{"formula": "CdPdCl6", "sg": "R-3", "xc": "r²SCAN+rVV10", "volume per atom [Å^3/atom]": 22}